crystal & space group & functional & calculated lowest direct band-gap energy E_dir [eV] \\
\hline
Ga₄In₃P₆As & Cm, monoclinic & r²SCAN & 1.369 \\